DFT results

Within ωB97X-D3(BJ), the oxidative addition reaction IrH(CO)3 + HI → IrH2I(CO)3 in the gas phase (remark: the path may end in a higher isomer of the product) is found to have an I–H distance in the product (broken bond) of 4.31 angstrom, a MBO of the broken I–H bond in the product of 0.11, a d(Ir–I) of the new bond in the product of 2.71 angstrom, a Mayer bond index for the Ir-I bond formed in the product of 0.58, a d(Ir–H) of the new bond in the product of 1.60 angstrom and a Mayer bond index for the Ir-H bond formed in the product of 0.78.
A Hf atom (bonded to 5 O at 2.05 to 2.27 Å and 1 H at 2.22 Å; bonded to the added H; 2.0 Å into the orthorhombic Hf0.5Zr0.5O2 from the electrode's outer plane that the polarization points towards) at interstitial H (1.4 Å outside the electrode's outer plane that the polarization points towards) in a stack of orthorhombic Hf0.5Zr0.5O2 sandwiched between W(001) electrodes was studied in LAK ΔSCF on r²SCAN geometries (remark: atoms' shifts narrowly missed their lab check; one small model of the interface; a final state screened by an electron from the metal, up to 1 eV under the poorly screened one; the oxide's binding energies are probably too high), where its Hf 4f binding energy relative to gas-phase HfF4 (solid referenced to the Fermi level, gas to the vacuum level) equals -9.37 eV.